First-principles data

We ran r2SCAN ΔSCF on r2SCAN+rVV10 geometries on a C atom (in C12H31GaN3; bonded to 3 H and C; C-C 1.51 Å) of reacted Ga(NEt2)3 (turned into C12H31GaN3 (with H from the slab, on O)) on silanol-terminated SiO₂ (α-cristobalite, (101) face) with 4.9 single ≡Si–OH sites per nm² (areal coverage of 0.61 per square nanometer) (remark: its lab check passed, but had no case like this; other products may be lower) and found that its core-level C 1s binding energy (from the vacuum level of the adsorbate-free surface, calibrated to one measured line) is 291.15 eV.
When a C atom (bonded to H and 2 C, and to Ru of the surface; one of 4 alike) of intact adsorbed HfCp2Cl2 on clean (0001) surface of ruthenium (areal coverage of 0.99 per square nanometer) is calculated with r2SCAN ΔSCF on r2SCAN+rVV10 geometries (remark: its lab check passed, but had no case like this; partly dissociated, with a bond stretched by over 18%), the core-level C 1s binding energy (from the Fermi level, calibrated to one measured line) is 284.18 eV.
We ran PBEsol ΔSCF on r2SCAN+rVV10 geometries on a C atom (bonded to 3 H and C; one of 4 alike) of intact adsorbed Hf(NEtMe)4 on hydroxylated m-ZrO₂(1̄11) at a bridging OH coverage of 4.5 nm⁻² (areal coverage of 0.75 per square nanometer) (remark: its lab check passed, but had no case like this; at best metastable, as a reacted form is lower; a bond of the surface opens) and found that its core-level C 1s binding energy (from the vacuum level of the adsorbate-free surface, calibrated to one measured line) is 289.42 eV.
When a C atom (in C2H5Zn; bonded to 3 H and C) of the adsorbed product of the step N-H* + ZnEt2 → N-ZnEt* + C2H6 on NH/TiN(111) (1 ML, bulk-continuation N sites) (areal coverage of 1.08 per square nanometer) is calculated with PBEsol ΔSCF on r2SCAN+rVV10 geometries (remark: its lab check passed, but had no case like this; an idealized termination; the product may have lower forms; the hole is probably overscreened in this small cell), the core-level C 1s binding energy (from the Fermi level, calibrated to one measured line) is 285.75 eV.
We ran PBEsol ΔSCF on r2SCAN+rVV10 geometries on a C atom (bonded to 3 H and N; one of 4 alike) of intact adsorbed SiMe2(NMe2)2 on clean (110) surface of tantalum (areal coverage of 0.81 per square nanometer) (remark: its lab check passed, but had no case like this; at best metastable, as a reacted form is lower) and found that its core-level C 1s binding energy (from the Fermi level, calibrated to one measured line) is 285.96 eV.
When a C atom (bonded to O and 2 C; one of 2 alike) of intact adsorbed acetylacetone (enol) on fluorinated anatase TiO₂ (101), terminal F density 5.2 nm⁻², bridging F density 5.2 nm⁻² (areal coverage of 0.86 per square nanometer) is calculated with HSE06 ΔSCF on r2SCAN+rVV10 geometries (remark: its lab check passed, but had no case like this; a bond of the surface opens), the core-level C 1s binding energy (from the vacuum level of the adsorbate-free surface, calibrated to one measured line) is 294.45 eV.
When a C atom (bonded to H, 2 C and Mg; one of 3 alike) of intact adsorbed MgCp2 on clean monoclinic HfO₂(1̄11) surface (areal coverage of 0.76 per square nanometer) is calculated with PBEsol ΔSCF on r2SCAN+rVV10 geometries (remark: its lab check passed, but had no case like this; partly dissociated, with a bond stretched by over 18%), the core-level C 1s binding energy (from the vacuum level of the adsorbate-free surface, calibrated to one measured line) is 289.37 eV.
When a C atom (in a molecule with no bond to the surface; bonded to 3 H and N; one of 8 alike) of intact adsorbed Ti(NMe2)4 on β-Si₃N₄(0001) surface with 6.0 NH₂ and 6.0 NH groups per nm² (areal coverage of 0.67 per square nanometer) is calculated with PBEsol ΔSCF on r2SCAN+rVV10 geometries (remark: its lab check passed, but had no case like this), the core-level C 1s binding energy (from the vacuum level of the adsorbate-free surface, calibrated to one measured line) is 289.84 eV.
When a C atom (in C4F6; bonded to F and 2 C, and to Ge of the surface) of reacted hexafluorobutadiene (inserted into a surface Ge-Si bond) on Si0.5Ge0.5(100), with OH on each dimer's Si and H on its Ge, on alternate sides of the row (coverage 0.82 per nm²) is calculated with HSE06 ΔSCF on r2SCAN+rVV10 geometries (remark: its lab check passed, but had no case like this; one random arrangement of the alloy; other products may be lower), the core-level C 1s binding energy (from the vacuum level of the adsorbate-free surface, calibrated to one measured line) is 291.79 eV.
We ran HSE06 ΔSCF on r2SCAN+rVV10 geometries on a C atom (in C2H5Al; bonded to 3 H and C) of reacted AlEt3 (split into C2H5Al (on Ga and N) and 2 × C2H5 (on Ga)) on clean GaN(101̄0) (areal coverage of 1.01 per square nanometer) (remark: its lab check passed, but had no case like this; other products may be lower) and found that its core-level C 1s binding energy (from the vacuum level of the adsorbate-free surface, calibrated to one measured line) is 290.16 eV.
When a C atom (in C5H2F6O2; bonded to 3 F and C; C-F 1.33 to 1.36 Å, C-C 1.54 Å) of reacted hexafluoroacetylacetone (enol) (inserted into a surface Si-Si bond) on fluorine-passivated Si(100)-2×1 surface with a single F on every dimer atom (areal coverage of 0.85 per square nanometer) is calculated with HSE06 ΔSCF on r2SCAN+rVV10 geometries (remark: its lab check passed, but had no case like this; other products may be lower), the core-level C 1s binding energy (from the vacuum level of the adsorbate-free surface, calibrated to one measured line) is 298.06 eV.
When a C atom (bonded to 3 H and Si; one of 2 alike) of intact adsorbed SiMe2Cl2 on clean (111) surface of iridium (areal coverage of 0.98 per square nanometer) is calculated with PBEsol ΔSCF on r2SCAN+rVV10 geometries (remark: its lab check passed, but had no case like this; at best metastable, as a reacted form is lower), the core-level C 1s binding energy (from the Fermi level, calibrated to one measured line) is 283.88 eV.
When a C atom (bonded to H and 2 C; one of 2 alike) of intact adsorbed InCp on clean (111) surface of copper (areal coverage of 1.14 per square nanometer) is calculated with r2SCAN ΔSCF on r2SCAN+rVV10 geometries (remark: its lab check passed, but had no case like this), the core-level C 1s binding energy (from the Fermi level, calibrated to one measured line) is 284.34 eV.
We ran PBEsol ΔSCF on r2SCAN+rVV10 geometries on a C atom (in C5HF6O2; bonded to 3 F and C; one of 2 alike) of reacted hexafluoroacetylacetone (enol) (split into C5HF6O2 (on Y) and H (on O)) on hydroxylated bixbyite Y₂O₃(111) substrate with 3.1 × 10¹⁴ bridging OH groups/cm² (areal coverage of 0.52 per square nanometer) (remark: its lab check passed, but had no case like this; other products may be lower; less sure, as electrons probably drifted into a level that the hole pulls down) and found that its core-level C 1s binding energy (from the vacuum level of the adsorbate-free surface, calibrated to one measured line) is 296.66 eV.
We ran HSE06 ΔSCF on r2SCAN+rVV10 geometries on a C atom (in C4H12N2Ti; bonded to 3 H and N; one of 4 alike) of the adsorbed product of the step O-H* + O-Ti(NMe2)3* → (O)2Ti(NMe2)2* + HNMe2 (earlier: Ti(NMe2)4 binds at O-H and loses NMe2 as HNMe2) on hydroxylated hexagonal La2O3(0001), with 10.0 OH per nm² (coverage 0.83 per nm²) (remark: its lab check passed, but had no case like this; one of several forms of this termination; the surface is metastable, as it has a lower form; the product may have lower forms; a little less sure, as it converged slowly) and found that its core-level C 1s binding energy (from the vacuum level of the adsorbate-free surface, calibrated to one measured line) is 289.81 eV.
When a C atom (bonded to 3 H and Si; one of 6 alike) of intact adsorbed SiMe3(NHSiMe3) on clean NiSi(010) (Pnma setting, b the shortest axis) (areal coverage of 0.44 per square nanometer) is calculated with PBEsol ΔSCF on r2SCAN+rVV10 geometries (remark: its lab check passed, but had no case like this; the thin slab distorts; the surface is metastable, as it has a lower form; at best metastable, as a reacted form is lower), the core-level C 1s binding energy (from the Fermi level, calibrated to one measured line) is 284.09 eV.
When a C atom (bonded to H and C, and to Al of the surface) of intact adsorbed C2H2 on bare (0001) surface of α-Al₂O₃ (areal coverage of 0.73 per square nanometer) is calculated with HSE06 ΔSCF on r2SCAN+rVV10 geometries, the core-level C 1s binding energy (from the vacuum level of the adsorbate-free surface, calibrated to one measured line) is 288.00 eV.
When a C atom (bonded to 2 O and C, and to O of the surface) of intact adsorbed acetic acid on bare bixbyite In2O3(111) (coverage 0.56 per nm²) is calculated with PBEsol ΔSCF on r2SCAN+rVV10 geometries (remark: at best metastable, as a reacted form is lower), the core-level C 1s binding energy (from the vacuum level of the adsorbate-free surface, calibrated to one measured line) is 293.24 eV.
We ran PBEsol ΔSCF on r2SCAN+rVV10 geometries on a C atom (in CHO2; bonded to H and 2 O) of the adsorbed product of the step OH* + HCOOH → O2CH* + H2O on hydroxylated wz-ZnO(0001) (5.6 μ-OH nm⁻²) (areal coverage of 0.92 per square nanometer) (remark: the slab has an unscreened polarization field; the slab's own field lowers the top's lines by roughly 0.2 eV against the substrate's; the product may have lower forms; less sure, as electrons probably drifted into a level that the hole pulls down) and found that its core-level C 1s binding energy (from the vacuum level of the adsorbate-free surface, calibrated to one measured line) is 291.72 eV.
When a C atom (bonded to H, N and 2 C; one of 2 alike) of intact adsorbed SiH3(NiPr2) on clean (110) surface of tungsten (areal coverage of 0.88 per square nanometer) is calculated with r2SCAN ΔSCF on r2SCAN+rVV10 geometries (remark: its lab check passed, but had no case like this; partly dissociated, with a bond stretched by over 18%; at best metastable, as a reacted form is lower; the hole is probably overscreened in this small cell; a charge-transfer final state, so the main line may lie higher), the core-level C 1s binding energy (from the Fermi level, calibrated to one measured line) is 285.76 eV.
When a C atom (bonded to 3 H and N, and to Ti of the surface; one of 2 alike) of intact adsorbed Ta(NMe2)5 on clean C54 TiSi₂(001) surface (areal coverage of 0.64 per square nanometer) is calculated with PBEsol ΔSCF on r2SCAN+rVV10 geometries (remark: its lab check passed, but had no case like this; the thin slab distorts; the surface is metastable, as it has a lower form; at best metastable, as a reacted form is lower), the core-level C 1s binding energy (from the Fermi level, calibrated to one measured line) is 285.78 eV.
When a C atom (in C2H5; bonded to 2 H and C, and to 3 Co of the surface; one of 2 alike) of the adsorbed product of the step ZnEt* → Zn* + Et* (earlier: ZnEt2 dissociates at its bond to Et) on bare Co(0001) (coverage 1.19 per nm²) is calculated with PBEsol ΔSCF on r2SCAN+rVV10 geometries (remark: its lab check passed, but had no case like this; the product may have lower forms), the core-level C 1s binding energy (from the Fermi level, calibrated to one measured line) is 284.23 eV.
We ran r2SCAN ΔSCF on r2SCAN+rVV10 geometries on a C atom (in CH4GaO; bonded to 3 H and Ga) of the adsorbed product of the step O-GaMe2* + H2O → O-GaMe(OH)* + CH4 (earlier: GaMe3 binds at O-H and loses Me as CH4) on hydroxylated β-Ga2O3(010), with 5.8 terminal OH and 5.8 bridging OH per nm² (coverage 0.73 per nm²) (remark: its lab check passed, but had no case like this; the product may have lower forms) and found that its core-level C 1s binding energy (from the vacuum level of the adsorbate-free surface, calibrated to one measured line) is 289.44 eV.
We ran PBEsol ΔSCF on r2SCAN+rVV10 geometries on a C atom (bonded to 3 H and In, and to Ta of the surface; one of 2 alike) of intact adsorbed InMe3 on structurally distorted (100)-oriented cubic TaN with a bare surface (areal coverage of 0.65 per square nanometer) (remark: its lab check passed, but had no case like this; the thin slab distorts; the surface is metastable, as it has a lower form; the slab is probably too thin, so it may be 0.4 eV off; at best metastable, as a reacted form is lower) and found that its core-level C 1s binding energy (from the Fermi level, calibrated to one measured line) is 284.60 eV.
When a C atom (in C6H16HfN2; bonded to 3 H and C; 0.6 Å below the adsorbate-free surface's top heavy atom) of the adsorbed product of the step O-H* + O-Hf(NEtMe)3* → (O)2Hf(NEtMe)2* + HNEtMe (earlier: Hf(NEtMe)4 binds at O-H and loses NEtMe as HNEtMe) on amorphous InGaZnO₄ with a surface OH density of 6.9 nm⁻² (areal coverage of 0.86 per square nanometer) is calculated with r2SCAN ΔSCF on r2SCAN+rVV10 geometries (remark: its lab check passed, but had no case like this; one small patch, and a learned potential made the glass; the surface is metastable, as it has a lower form; the product may have lower forms), the core-level C 1s binding energy (from the vacuum level of the adsorbate-free surface, calibrated to one measured line) is 289.58 eV.
We ran r2SCAN ΔSCF on r2SCAN+rVV10 geometries on a surface C atom (bonded to 3 C, and to Cl of the adsorbate; 0.1 Å above the adsorbate-free surface's top heavy atom) beside reacted BCl3 (split into BCl2 (on C) and Cl (on C)) on bare diamond(100), with symmetric dimers (2×1) (coverage 0.99 per nm²) (remark: its lab check passed, but had no case like this; other products may be lower) and found that its core-level C 1s binding energy (from the vacuum level of the adsorbate-free surface, calibrated to one measured line) is 291.91 eV, its core-level C 1s binding-energy shift (relative to the substrate's own line) is 0.96 eV, its initial-state part of the C 1s shift (relative to the substrate's own line) is 1.13 eV and its final-state (screening) part of the C 1s shift (relative to the substrate's own line) is -0.17 eV.
We ran PBEsol ΔSCF on r2SCAN+rVV10 geometries on a C atom (in CH3; bonded to 3 H, and to Ga of the surface) of reacted GaMe3 (split into C2H6Ga (on As) and CH3 (on Ga)) on clean In₀.₅Ga₀.₅As(110) (areal coverage of 0.69 per square nanometer) (remark: its lab check passed, but had no case like this; the alloy is an ordered stand-in; other products may be lower) and found that its core-level C 1s binding energy (from the vacuum level of the adsorbate-free surface, calibrated to one measured line) is 288.01 eV.
When a C atom (bonded to 3 H and Ga; C-Ga 2.01 Å; one of 2 alike) of intact adsorbed GaMe3 on clean GaAs(110) (areal coverage of 0.74 per square nanometer) is calculated with PBEsol ΔSCF on r2SCAN+rVV10 geometries (remark: its lab check passed, but had no case like this; at best metastable, as a reacted form is lower), the core-level C 1s binding energy (from the vacuum level of the adsorbate-free surface, calibrated to one measured line) is 288.17 eV.
We ran PBEsol ΔSCF on r2SCAN+rVV10 geometries on a C atom (in C3H8N; bonded to 3 H and N) of reacted Hf(NEtMe)4 (split into C9H24HfN3 (on Mo and O) and C3H8N (on Mo)) on Mo(110)-(2×1) with 0.5 ML of O in threefold hollow sites (areal coverage of 0.55 per square nanometer) (remark: its lab check passed, but had no case like this; other products may be lower) and found that its core-level C 1s binding energy (from the Fermi level, calibrated to one measured line) is 285.01 eV.
When a C atom (in C6H5CoO; bonded to O and Co) of the adsorbed product of the step CoCp(CO)2 → Co(C5H5)(CO)* + CO* on bare Al(111) (coverage 0.91 per nm²) is calculated with r2SCAN ΔSCF on r2SCAN+rVV10 geometries (remark: its lab check passed, but had no case like this; the product may have lower forms), the core-level C 1s binding energy (from the Fermi level, calibrated to one measured line) is 286.38 eV.
When a C atom (in C2H5; bonded to 3 H and C) of the adsorbed product of the step Ge-H* + ZnEt2 → Ge-Et* + ZnHEt on hydrogen-passivated Ge(100)-2×1 surface with a single H on every dimer atom (areal coverage of 0.78 per square nanometer) is calculated with PBEsol ΔSCF on r2SCAN+rVV10 geometries (remark: the product may have lower forms), the core-level C 1s binding energy (from the vacuum level of the adsorbate-free surface, calibrated to one measured line) is 289.28 eV.
We ran PBEsol ΔSCF on r2SCAN+rVV10 geometries on a C atom (in C6O5W; bonded to O and W; one of 4 alike) of reacted W(CO)6 (split into C6O5W (on Al and N) and O (on Al)) on clean AlN(101̄0) (areal coverage of 1.08 per square nanometer) (remark: its lab check passed, but had no case like this; other products may be lower; less sure, as electrons probably drifted into a level that the hole pulls down) and found that its core-level C 1s binding energy (from the vacuum level of the adsorbate-free surface, calibrated to one measured line) is 291.76 eV.